Simulation summary

Task: estimate the DFT (r2SCAN) result for an O atom (bonded to 1 Ga and 3 Zn; 3.25 Å from the defect) at interstitial H (charge +1; as a hydroxyl; nearest metals Ga at 2.4 Å, Zn at 2.4 Å, Zn at 2.5 Å, Ga at 2.6 Å and Zn at 2.7 Å) in a-GaZnO (Ga:Zn = 1:5) (remark: not checked against measurements; a learned potential made the glass; without the cell's charged background, about 0.2 eV higher per unit of positive charge; with the core hole its sign may differ).
Answer: initial-state O 1s binding-energy shift (relative to its element's mean in the defect-free film) 0.21 eV and initial-state O 1s binding-energy shift (relative to the same atom without the defect) 0.15 eV

Q: What does DFT (r2SCAN) give for an O atom (bonded to 1 In, 1 Ga and 2 Zn; 2.90 Å from the defect) at interstitial H (charge -1; as H on metal; nearest metals Zn at 1.7 Å, In at 1.9 Å, Zn at 2.9 Å, Zn at 3.4 Å and Ga at 3.5 Å) in amorphous In-Ga-Zn oxide (In:Ga:Zn = 2:1:3) (remark: not checked against measurements; a learned potential made the glass; usually not the lowest form at this charge; includes a lasting rearrangement of the glass; without the cell's charged background, about 0.2 eV higher per unit of positive charge; with the core hole its sign may differ)?
A: The initial-state O 1s binding-energy shift (relative to its element's mean in the defect-free film) is 0.72 eV and the initial-state O 1s binding-energy shift (relative to the same atom without the defect) is 0.09 eV.

Q: What does DFT (r2SCAN) give for an O atom (bonded to 4 Zn; 2.19 Å from the defect) at an O vacancy with one H 3.6 Å away (charge -1; as H on metal; the missing O was bonded to 4 Zn; the metals nearest to the vacant site are Zn at 1.6 Å, In at 1.6 Å, Zn at 1.9 Å, Zn at 3.3 Å and Zn at 3.5 Å) in amorphous In-Ga-Zn-O (In:Ga:Zn = 1:3:6) (remark: not checked against measurements; a learned potential made the glass; metals trap two of the electrons, and in HSE06 such forms are almost never as stable as charge +1; without the cell's charged background, about 0.2 eV higher per unit of positive charge; with the core hole its sign may differ)?
A: The initial-state O 1s binding-energy shift (relative to its element's mean in the defect-free film) is -0.16 eV and the initial-state O 1s binding-energy shift (relative to the same atom without the defect) is -0.32 eV.

Q: What does DFT (r2SCAN) give for an O atom (bonded to 2 In and 2 Zn; 3.26 Å from the defect) at an O vacancy (charge +2; the missing O was bonded to 4 In; nearest metals In at 1.7 Å, In at 2.5 Å, In at 2.7 Å, In at 2.7 Å and Zn at 3.5 Å) in amorphous In-Zn oxide (In:Zn = 1:1) (remark: not checked against measurements; a learned potential made the glass; the structure isn't a minimum in HSE06; without the cell's charged background, about 0.2 eV higher per unit of positive charge; with the core hole its sign may differ)?
A: The initial-state O 1s binding-energy shift (relative to its element's mean in the defect-free film) is 0.22 eV and the initial-state O 1s binding-energy shift (relative to the same atom without the defect) is 0.44 eV.

Task: estimate the DFT (r2SCAN) result for an O atom (bonded to 4 In; 2.75 Å from the defect) at an O vacancy with one H 3.9 Å away (charge +1; as H on metal; the missing O was bonded to 1 In and 3 Zn; the metals nearest to the vacant site are Zn at 2.0 Å, Zn at 2.1 Å, Zn at 2.4 Å, In at 2.5 Å and In at 3.0 Å) in amorphous In-Ga-Zn-O (In:Ga:Zn = 3:1:1) (remark: not checked against measurements; a learned potential made the glass; without the cell's charged background, about 0.2 eV higher per unit of positive charge; with the core hole its sign may differ).
Answer: initial-state O 1s binding-energy shift (relative to its element's mean in the defect-free film) -0.12 eV and initial-state O 1s binding-energy shift (relative to the same atom without the defect) -0.13 eV

Task: estimate the DFT (r2SCAN) result for an O atom (bonded to 3 In and 1 Ga; 3.20 Å from the defect) at an O vacancy (charge 0; the missing O was bonded to 2 In and 1 Ga; nearest metals In at 1.9 Å, In at 2.1 Å, Ga at 2.2 Å, In at 3.6 Å and In at 3.6 Å) in a-InGaO (In:Ga = 2:1) (remark: not checked against measurements; a learned potential made the glass; it may ionize in a larger cell; with the core hole its sign may differ).
Answer: initial-state O 1s binding-energy shift (relative to its element's mean in the defect-free film) 0.72 eV and initial-state O 1s binding-energy shift (relative to the same atom without the defect) 0.13 eV

Task: estimate the DFT (r2SCAN) result for an O atom (bonded to 1 In, 2 Ga and 1 Zn; 3.05 Å from the defect) at an O vacancy holding one H (charge +1; as H on metal; the missing O was bonded to 1 In and 3 Ga; nearest metals Ga at 1.9 Å, Ga at 2.1 Å, Ga at 2.5 Å, In at 2.5 Å and Ga at 3.2 Å) in amorphous In-Ga-Zn-O (In:Ga:Zn = 1:4:1) (remark: not checked against measurements; a learned potential made the glass; without the cell's charged background, about 0.2 eV higher per unit of positive charge; with the core hole its sign may differ).
Answer: initial-state O 1s binding-energy shift (relative to its element's mean in the defect-free film) 0.15 eV and initial-state O 1s binding-energy shift (relative to the same atom without the defect) 0.04 eV

Task: estimate the DFT (r2SCAN) result for an O atom (bonded to 2 In and 2 Ga; 3.87 Å from the defect) at interstitial H (charge +1; as a hydroxyl; nearest metals Ga at 2.4 Å, In at 2.5 Å, In at 2.8 Å, In at 2.9 Å and In at 3.0 Å) in amorphous In-Ga-Zn-O (In:Ga:Zn = 3:2:1) (remark: not checked against measurements; a learned potential made the glass; without the cell's charged background, about 0.2 eV higher per unit of positive charge; with the core hole its sign may differ).
Answer: initial-state O 1s binding-energy shift (relative to its element's mean in the defect-free film) 0.41 eV and initial-state O 1s binding-energy shift (relative to the same atom without the defect) 0.08 eV